DFT results

Calculations on Fr3K2CuSb2 [R-3m] with HSE yield a calculated least direct gap of 1.79 eV and a calculated band gap with spin-orbit coupling of 1.25 eV.

With HSE, we obtain for Al1 O4 Ta1 [Cmmm] a calculated least direct gap of 3.49 eV and a calculated band gap with spin-orbit coupling of 3.50 eV.

Calculations on Lu2 Se4 Zn1 [Pnma] with HSE yield a calculated least direct gap of 2.67 eV and a calculated band gap with spin-orbit coupling of 2.51 eV.

With HSE, we obtain for SrNiO3 [Pnma] a calculated least direct gap of 3.34 eV.

With HSE, we obtain for Hf2 O6 Zr1 [Pca2_1] a calculated least direct gap of 5.92 eV.

Calculations on F16 Mo1 O2 Te3 Ti3 [P1] with HSE yield a calculated least direct gap of 2.78 eV.

With SCAN, we obtain for Al3VO6 [R3] a calculated least direct gap of 1.25 eV.

Calculations on bixbyite In2O3 [Ia-3] with HSE yield a calculated least direct gap of 2.65 eV. Experiment gives it a band gap of 2.7 eV.

With HSEsol, we obtain for (NH4)3RbSn4Cl8F4 [P1] a calculated least direct gap of 3.89 eV, a calculated band gap with spin-orbit coupling of 3.72 eV, a density of 2.81 g/cm³ and an energy above competing phases of 12 meV/atom.

Calculations on Cr1 Ga1 O3 [R32] with r²SCAN+U yield a calculated least direct gap of 3.41 eV.

With HSE, we obtain for Ce1 O6 Os1 Ra2 [P6_3/mmc] a calculated least direct gap of 1.37 eV.

With HSEsol, we obtain for Ge2 O1 S1 Sr6 [P2_1/c] a calculated least direct gap of 1.14 eV, a calculated band gap with spin-orbit coupling of 1.12 eV, a density of 4.15 g/cm³ and an energy above competing phases of 67 meV/atom.